Computed values

formula; case; theory; remark; avg. bond length (stretching bonds) [Å]; longitudinal interatomic force constant (Cartesian IFC) of the bond [eV/Å²]; fraction of the band's vibrational character from the assigned motion [%]
amorphous SiO2 slab bearing 4.1 OH per square nanometer of surface; "band of the antisymmetric Si-O stretch of O bonded to C and Si (mixed with the O-C stretch of CH3 bonded to O; one mode per cell) at the reacting site after the step O-H* + SiPh(OMe)3 → O-SiPh(OMe)2* + MeOH, 1.5 nm² surface cell"; r²SCAN+rVV10; "one small patch, and a learned potential made the glass; the product may have lower forms"; 1.630; 25.6; 64